Ag(001) in contact with LiYF4(101) by r2SCAN+rVV10 with HSE06 band edges → electron barrier height 3.89 eV